* Pd5GeSb (P4/mmm), (112) slab: r²SCAN ΔE_CO* (r2SCAN) -1.72 eV
* Mo2O3 (R-3c), (01-12) slab: r²SCAN (remark: relaxed again to a c axis 13% longer than its try's) ΔE_CO* (r2SCAN) -1.58 eV, ΔE_H2O* (r2SCAN) -1.44 eV, ΔEad(CO) − ΔEad(H2O) from DFT with r²SCAN -0.14 eV
* Hf3Nb2Ga3 (P6_3/mcm): r²SCAN ΔE_CO* (r2SCAN) -3.084 eV
* Zr2TcAu (P4/mmm), (001) slab: r²SCAN ΔE_CO* (r2SCAN) -3.546 eV
* Pd9Si2 (Pnma): r²SCAN (remark: −1.65 eV on another face) ΔE_CO* (r2SCAN) -1.911 eV
* Zr2NbC3 (P-3m1), (10-12) slab, slab: large: r²SCAN ΔE_CO* (r2SCAN) -1.454 eV
* ZrTi2Te (I-4), (110) surface, slab: large: r²SCAN ΔE_CO* (r2SCAN) -2.35 eV
* ZrTaN (P4/nmm), (001) slab: r²SCAN ΔE_CO* (r2SCAN) -0.87 eV
* CaNi3AgB (P6/mmm), (0001) surface: r²SCAN ΔE_CO* (r2SCAN) -1.98 eV
* γ-TiAl (P4/mmm), (101) slab: r²SCAN ΔE_CO* (r2SCAN) -2.098 eV
* sulvanite-type Cu3TaTe4, (100) slab: r²SCAN ΔE_CO* (r2SCAN) -1.47 eV
* UHfTa2C4 (R3m), (01-18) slab: r²SCAN ΔE_CO* (r2SCAN) -2.247 eV
* Hf2NbPb (P4/mmm), (001) slab: r²SCAN ΔE_CO* (r2SCAN) -3.42 eV
* Co7Pt3 (C2/m), (11-2) slab: r²SCAN ΔE_CO* (r2SCAN) -1.628 eV
* TiZnAl2 (P4/mmm), (111) surface: r²SCAN ΔE_CO* (r2SCAN) -1.70 eV
* Co3Pt5 (Cmmm), (221) slab: r²SCAN ΔE_CO* (r2SCAN) -1.655 eV